compound & method & remark & result \\
\hline
single Ru adatom on a pseudomorphic Pd monolayer on Ru(0001) & r2SCAN+rVV10 & the added element's arrangement is assumed & distance to the nearest Pd atom (at its lowest site) 2.51 Å; height above the clean surface's outermost atom (at its lowest site) 1.93 Å; Bader charge (at its lowest site) 0.37 e; magnitude of its Hirshfeld spin moment (at its lowest site) 3.08 μB; energy in the hcp hollow less that in the fcc hollow -0.056 eV \\
a single Pt adatom on Pd(111) & GGA-PBEsol & - & distance to the nearest Pd atom (at the easiest hop's saddle) 2.47 Å; height above the clean surface's outermost atom (at the easiest hop's saddle) 1.85 Å; Bader charge (at the easiest hop's saddle) -0.14 e; magnitude of its Hirshfeld spin moment (at the easiest hop's saddle) 0.00 μB \\
a single Cu adatom on one layer of pseudomorphic Pd on Cu(100) & r2SCAN+rVV10 & the adatom is partly embedded, or the surface buckles under it; the added element's arrangement is assumed & distance to the nearest Pd atom (at its lowest site) 2.50 Å; height above the clean surface's outermost atom (at its lowest site) 1.60 Å; Bader charge (at its lowest site) 0.24 e; magnitude of its Hirshfeld spin moment (at its lowest site) 0.00 μB \\
a single Pd adatom on one layer of pseudomorphic Pd on Mo(110) & r2SCAN+rVV10 & the added element's arrangement is assumed & distance to the nearest Pd atom (at the easiest hop's saddle) 2.54 Å; height above the clean surface's outermost atom (at the easiest hop's saddle) 2.06 Å; Bader charge (at the easiest hop's saddle) -0.12 e; magnitude of its Hirshfeld spin moment (at the easiest hop's saddle) 0.00 μB \\